## gaseous silicon tetraiodide (SiI4), Si atom (bonded to 4 I), isolated molecule
r²SCAN+rVV10 results
length of the Si–I bond: 2.44 angstrom